reaction Ru(MeCp)* + O* → Ru* + cyclo[C(CH3)(O)CHCHCHCH]* on Ru(0001) | r2SCAN+rVV10//rev-vdW-DF2 (remark: this method puts whole depositions too far uphill) | reaction energy for separately adsorbed reactants and products: 1.56 eV